Computed values

[DFT-r2SCAN] trigonal In6N5P (P31m, #157): heat of formation = -0.1 eV/atom
[PBE+D3(BJ)] cubic FRb (Pm-3m, #221): heat of formation = -2.7 eV/atom [measured: FRb (B1, Fm-3m): formation enthalpy = -557.7 kJ/mol (298.15 K)]
[SevenNet-0+D3(BJ) (machine-learned potential)] rhombohedral BiO3Ti (R-3, #148) (remark: doubtful: it relaxed to a cell whose proportions differ from the given one's by over 8%): heat of formation = -2.2 eV/atom
[DFT-PBEsol] orthorhombic Hg2Mg2SeTe3 (Fmm2, #42): heat of formation = -0.5 eV/atom